Computed values

With DFT-PBEsol, we obtain for BeCd4Se2Te4Zn (P3m1, trigonal) a formation energy of -0.38 eV per atom. With PET-OMat-S (machine-learned potential), we obtain for Ba2O6SnTi (P4/mmm, tetragonal) (under biaxial strain of +4.5% in the (001) plane, other dimensions fixed) an energy relative to the unstrained cell of 52.02 meV/atom and a mean in-plane stress, positive in tension of 11.79 GPa. As measured, Mg0.5Zn0.5O (alloy) has a band gap of 4.5 eV (film, metastable solid solution). With DFT-HSE06, we obtain for MgO2Zn (Cm, monoclinic) a theoretical band gap of 3.50 eV. Calculations on MoRu9 (P-6m2, hexagonal) (ε_biax = -1.5% in the (0001) plane) with DFT-r2SCAN yield a theoretical band gap of 0.00 eV. Calculations on CN3Nb4 (Pm-3m, cubic) with DFT-r2SCAN yield a formation energy of -1.04 eV per atom. With DFT-r2SCAN, we obtain for Cd4Te3Se (P-43m) (on the lattice of Hg4Te3Se) a hole mass (harmonic mean over directions) of 0.204 m_e. Measurements on LaP (Fm-3m) find a formation enthalpy of -72.2 kcal/mol (NaCl type). With DFT (LDA), we obtain for rock-salt LaP a formation energy of -1.57 eV per atom. Calculations on GeO8Sn3 (C2/m, monoclinic) (-3% [100] uniaxial strain) with MACE-MPA-0 (machine-learned potential) yield an energy relative to the unstrained cell of 4.515 meV/atom and a uniaxial stress, positive in tension of -3.991 GPa. Calculations on a 2D sheet of BiCdClSe2 with DFT-PBE yield an electron affinity of 4.86 eV. Calculations on Ti3W3Al2C4 (P3m1) (on the lattice of Zr3W3Al2C4) with DFT (LDA) yield a density of states within about 0.4 eV of the Fermi level of 0.463 states/eV per atom. Measurements on unstrained TiO2 (rutile, P42/mnm) find a smallest direct gap of 3.2 eV. Calculations on rutile TiO2 (P42/mnm) (-3% biaxial strain in the (100) plane) with PBE0 yield a theoretical smallest direct gap of 4.348 eV. Calculations on LiO6RbTa2 (R32, rhombohedral) (pressure: 10 GPa) with GLLB-SC yield a hole mass (harmonic mean over directions) of 1.837 m_e.